Calculated properties

| crystal | space group | case | functional | remark | result |
|---|---|---|---|---|---|
| PF3⁺ + Ni(PF3) + 2e⁻ fragmentation channel of gas-phase Ni(PF3)2 under electron impact | - | - | r²SCAN-D4//ωB97X-D3(BJ) | not checked against measurements | thermodynamic threshold energy at 0 K 12.96 eV |
| nickel monoaluminide | Pm-3m, #221 | W_Al | PBEsol + defect scattering theory | not checked against measurements | residual resistivity per atomic percent in the dilute limit 14.9 μΩ cm per at.% |
| amorphous In-Ga-Zn oxide (In:Ga:Zn = 2:1:2) | - | metal atom (of those within 4 Å) whose 1s level changes most at interstitial H (charge +1) | r²SCAN ΔSCF | not checked against measurements; a learned potential made the glass; without the cell's charged background, about 0.2 eV higher per unit of positive charge; some sites aren't minima in HSE06; some sites include a lasting rearrangement of the glass | Zn 2p binding energy minus its mean value in the defect-free film (averaged over 7 Zn sites) 0.01 eV; lowest Zn 2p binding energy shift among 7 Zn sites with respect to the Zn average in the defect-free film -0.41 eV; highest zinc 2p binding-energy shift among the 7 sites occupied by zinc, with that element's mean in the defect-free film taken as zero 0.22 eV |
| the reaction O2* → 2 O* on W(110) | - | - | optB88-vdW//rev-vdW-DF2 | not checked against measurements | reaction energy relative to isolated adsorbed species, without coadsorbate interactions -6.98 eV |
| 2H-molybdenum ditelluride | - | Ru_Mo | r²SCAN+rVV10 with HSE06 band edges | less sure for a partly filled d or f shell; a charge may not be stable | double donor level (+/2+) above E_v 0.25 eV; double donor level (+/2+) below E_c 0.94 eV |
| Pca21-phase HfO2 with Ta on 12.5% and vacancies on 3.12% of the cation sites, the vacancies compensating the dopant charge | - | stress-free, one SQS (Hf27Ta4O64), homogeneous switching, polar layers become spacers and spacers become polar | PBEsol | not checked against measurements | energy barrier for polarization reversal 63.1 meV per formula unit; E_reversed − E_initial (dopants fixed in place) -8.1 meV per formula unit; P_s = ΔP/2 along the c axis 55.0 μC cm⁻² |
| gas-phase dissociative electron attachment e⁻ + InH2(SMe) → InH(SMe)⁻ + H | - | - | B2GP-PLYP-D3(BJ)//ωB97X-D3(BJ) | not checked against measurements | thermodynamic threshold energy at 0 K 0.96 eV |
| sinoite (disilicon dinitride oxide) | - | V_N, net magnetization 1 μB (q = 0), 0 μB (q = -1) | HISS | the same atoms are lower as another defect; such barriers missed their lab check, and real ones can be far lower | classical activation energy for electron capture at charge 0, from the CC diagram 0.80 eV; activation barrier for capture of an electron at charge 0, Marcus model 0.63 eV; Marcus activation energy for hole capture by the defect in charge state -1 1.46 eV |
| Os2Al3 | I4/mmm, #139 | stoichiometric compound | PBEsol + transition-state theory with r²SCAN vibrations | the same calculation in r2SCAN missed its lab check on diffusion in compounds; uses lower magnetic states in which it wasn't relaxed; a lower path may exist | local Arrhenius slope −k_B ∂ln D/∂(1/T) at 300 °C for net-transport, non-tracer D of Al within the basal plane 3.26 eV; log10 D of Al (D in cm²/s, net transport, not tracer) at 100 °C, perpendicular to the c axis -45.4; log10 D of Al (D in cm²/s, net transport, not tracer) at 300 °C, perpendicular to the c axis -30.0; log10 D of Al (D in cm²/s, net transport, not tracer) at 400 °C, perpendicular to the c axis -25.7 |
| gaseous InMe2(C2H4) | - | name: (ethylene)dimethylindium | ωB97M-V//ωB97X-D3(BJ) | not checked against measurements | ionization energy (adiabatic) 5.45 eV |
| elementary step CF2O* + * → CFO* + F* on Ru(0001) | - | - | RPBE//rev-vdW-DF2 | - | E_a from the adsorbed reactant 0.10 eV; transition-state energy referenced to the vapour-phase reactant 0.11 eV |
| elementary step SiF3CH3* + * → CH3* + SiF3* on Mo(110) | - | - | RPBE//rev-vdW-DF2 | not checked against measurements | reaction energy relative to isolated adsorbed species, without coadsorbate interactions -0.59 eV |